Calculated properties

Formula	Symmetry	Case	experiment	Method	Result
CoRh2Se4	C2/m	-	-	PBEsol	calculated E_g 0.00 eV
SnBi₂SrO₆	R3, rhombohedral	-	-	PBEsol	orientationally averaged effective hole mass (harmonic average) 7.553 m₀
AlWMo₄	C2/m, monoclinic	(001) biaxial strain, ε = +2%	-	EAM (force field)	strain energy 14.68 meV atom⁻¹; avg. in-plane stress (+ = tension) 7.207 GPa
ordered GaP₀.₆As₀.₄	C2, monoclinic	[010], [001] shear strain component = +1.12%	GaP0.6As0.4 (alloy, F-43m): smallest direct gap 2.16 eV (polycrystal, 1e+17 carriers per cm³, 300 K, electroreflectance)	HSE06	calculated lowest direct band-gap energy E_dir 2.105 eV; strain energy 0.568 meV atom⁻¹; tangential stress 0.749 GPa
chalcopyrite AgGaSe2	I-42d	-	a = 5.96 Å, density 5.7 g/cm³ (chalcopyrite, 298 K)	r2SCAN	a 6.009 Å; unit-cell edge length c 11.01 Å; crystallographic density D_x 5.604 g cm⁻³; average nearest-neighbor distance 2.480 Å
ReHfS₂Se₂	P3̄m1, trigonal	-	-	rVV10	crystallographic density D_x 7.357 g cm⁻³; average nearest-neighbor distance 2.566 Å; a 3.605 Å; unit-cell edge length c 11.77 Å; average nearest-neighbor distance at the 6-coordinate Re site 2.572 Å
TiNi2Si3	I4/mmm	-	-	PBEsol	mean atomic volume 13.2 Å³ per atom
WTe₂	P6̄m2, hexagonal	-	WTe2 (Pmn21): formation enthalpy -38 kJ/mol (single crystal, 298.15 K, fluorine combustion calorimetry)	rev-vdW-DF2	formation energy -0.04 eV per atom